First-principles data

| compound | symmetry | system | theory | lowest zone-center optical phonon frequency (negative if imaginary) [cm^-1] |
|---|---|---|---|---|
| Sr2CuS3 | Immm | on the lattice of Ba2CuS3 | PBEsol | 66.28 |
| SrPtCuZn | R3m | - | HSE06 | 68.94 |
| ThNF | R-3m | +2.25% biaxial strain in the (0001) plane, other dimensions held | PBEsol | 94.85 |
| MgTa2Se6 | Imm2 | - | PBEsol | -40.63 |
| Ti2Os | P-3m1, #164 | - | HSE06 | 141.5 |
| Ti2Si5C7 | R3m | - | PET-OMat-S+D3(BJ) (machine-learned potential) | 60.28 |
| BeGaAlTe4 | I-4 | +1.6% biaxial strain in the (001) plane | HSE06 | 73.16 |
| ordered Cs0.5K1.5S | P-4m2, #115 | - | GAM | 53.70 |
| BaCaIr2Ge6 | Amm2 | - | MACE-MPA-0 (machine-learned potential) | 74.23 |
| Ti4AgC2Sb | P-6m2, #187 | - | PET-OMat-S (machine-learned potential) | 67.16 |
| LaRuGe2 | R-3m | - | HSE06 | 114.2 |
| Ca3AgSn2 | P4/mmm, #123 | - | PBEsol | 58.83 |